Calculated properties

We ran N12 on the (110) surface of Rb3As2 [C2/c] (12.6 Å film) and found that its work function is 1.56 eV.
When the (101) surface plane of Y₂ScAu₂ intermetallic [P4/mbm, No. 127] (11.8 Å film) is calculated with DFT-r2SCAN, the work function is 3.22 eV.